{"compound": "CPrRh₃ (110)", "space_group": "Pm-3m", "system": "half a plane of Rh termination above PrRhC", "method": "r²SCAN", "work function φ [eV]": 3.54}
{"compound": "Nb₅Sb₄ (110)", "space_group": "I4/m", "system": "Sb termination above Nb", "method": "r²SCAN", "work function φ [eV]": 4.18}
{"compound": "CdCu₂Gd₂ (110)", "space_group": "P4/mbm", "system": "half a plane of Cd termination above Gd", "method": "r²SCAN", "work function φ [eV]": 3.62}
{"compound": "MnNb₂Te₆ (20-1)", "space_group": "C2/m", "system": "Te termination above 2 Te", "method": "r²SCAN+rVV10", "work function φ [eV]": 5.15}
{"compound": "C₅N₃Zr₈ (0001)", "space_group": "R-3m", "system": "2 N (out of CN₃) termination above 4 Zr", "method": "r²SCAN", "work function φ [eV]": 4.77}
{"compound": "In₈IrO₈ (111)", "space_group": "Fm-3m", "system": "3 O termination above 4 In", "method": "r²SCAN", "work function φ [eV]": 5.47}
{"compound": "In₄Pt₃Sr₂ (11-20)", "space_group": "P-62m", "system": "2 In termination above 2 Sr", "method": "r²SCAN", "work function φ [eV]": 3.36}
{"compound": "C₂CoTb (111)", "space_group": "Amm2", "system": "Co termination above Tb", "method": "r²SCAN", "work function φ [eV]": 3.21}
{"compound": "4H-BaO₃Rh (10-10)", "system": "2 O termination above BaRh₂", "method": "r²SCAN", "work function φ [eV]": 4.80}
{"compound": "CGeMn₂ (10-11)", "space_group": "P6₃/mmc", "system": "Mn termination above C", "method": "r²SCAN", "work function φ [eV]": 4.11}
{"compound": "SnZnZr₆ (110)", "space_group": "Pm-3", "system": "ZnSn termination above 2 Zr", "method": "r²SCAN", "work function φ [eV]": 4.44}
{"compound": "GeSiTi (001)", "space_group": "Cmcm", "system": "GeSiTi termination above GeSiTi", "method": "r²SCAN", "work function φ [eV]": 4.50}